According to PBEsol, CuAu-ordered InAlAs2 (P-4m2) has a unit-cell parameter a of 4.158 angstrom and a lattice constant c of 5.874 angstrom.
At the MACE-MPA-0 (machine-learned potential) level, Hg substituting for Ga in PtGa (P213) (1 in 16) shows an energy of substitution of 1.70 eV.
At the PBEsol level, the point defect Se_{I} in B2 rubidium iodide (1 in 16) (remark: doubtful: it includes the strain energy of another functional's geometry) shows an energy of substitution of 2.73 eV.
At the BLYP+D3 level, In7PAs6 (R3) shows a calculated energy separation between the highest filled and lowest empty states of 0.000 eV.
According to B3LYP, ordered YSc1.5Al0.5N3 (C2/m) has a calculated bandgap energy of 1.69 eV.
At the LDA level, Mo3Al(010) surface (Immm) (8.8 Å film) (remark: doubtful: it includes the strain energy of another functional's geometry) shows a surface energy per unit area of 2.76 J/m2.
According to PBEsol, CoNiSi4(11-20) surface (R-3m) (3.8 Å film) has an average nearest-neighbor distance ⟨dNN⟩ of 2.280 angstrom, a geometric slab thickness excluding atomic radii of 2.066 angstrom and a smallest interatomic separation of 2.266 angstrom.
At the PET-MAD-S 1.6 (machine-learned potential) level, Pt2Al3(10-10) surface (P-3m1) (14.6 Å film) shows a surface energy per unit area of 2.04 J/m2.
At the r2SCAN level, La6TiVO12 (P-62m) shows a mean density of states in a window of roughly ±0.4 eV centred on EF of 0.416 states/eV per atom, an electron spin polarization in an energy window around EF of 35.19 % and an alloy formation enthalpy from the P-62m parent compounds La3TiO6 and La3VO6 of -0.561 meV per atom.
According to HSE06, SnSSe (Pmn21) has a calculated Eg^dir of 1.400 eV.
At the PBEsol level, sodium lutetium sulfide(11-20) surface (R-3m) (3.9 Å film) shows an ionization potential of 5.77 eV.
At the revPBE level, the (010) surface of Si4C3Ge (Cm) (4.8 Å film) shows a calculated bandgap energy of 0.00 eV.
At the PBEsol level, CeCu2Ge2(100) surface (I4/mmm) (4.1 Å film) shows a magnetic moment of 0.16 μB per atom.
According to PBEsol, Cl substituting for O in Gd2O3 (Ia-3) (1 in 24) has a total spin magnetic moment of the cell of 111 Bohr magnetons and a maximum local spin moment of 6.775 Bohr magnetons.
According to PBEsol+D3, a 2D form of germanium disulfide (P42/nmc) (4 layers) has an electron effective mass m* of 0.22 m0.
At the r2SCAN+D3(BJ) level, a sheet of BiSb3Se2Te4 (Cm) (1 layer) shows an EA of 4.23 eV.
At the LDA level, the point defect Zn_{Ga} in GaAlNP (Pmm2) (1 in 8) shows a mean density of states in a window of roughly ±0.4 eV centred on EF of 0.123 states/eV per atom.
At the PBEsol level, the (010) surface of Hf2ZrCN2 (Imm2) (4.5 Å film) shows a mean density of states in a window of roughly ±0.2 eV centred on EF of 0.391 states/eV per atom.
At the LDA level, a 2D form of ordered Sn0.5Ge0.5Sb2Te4 (C2/m) (2 layers) shows an EA of 4.52 eV.
At the PET-OMAD-S (machine-learned potential) level, ordered Sc0.5Al0.5N(110) surface (P4/mmm) (19.3 Å film) shows a surface energy per unit area of 1.14 J/m2.
At the PW91 level, Hf6ZrC7 (R-3m) shows a mean density of states in a window of roughly ±0.4 eV centred on EF of 0.152 states/eV per atom.
At the PBEsol level, zirconium cobalt hydride(010) surface (Cmcm) (20.6 Å film) shows a mean density of states in a window of roughly ±0.2 eV centred on EF of 0.470 states/eV per atom.
According to rigid-ion Morse (force field), ordered Ge0.75Si0.25O2 (P2/m) has a volume of 9.1 Å3/atom.
At the PBE level, a 2D form of Sn2GeSe6 (P-31m) (1 layer) shows a harmonic average of the effective mass of holes over crystal directions of 0.331 m0.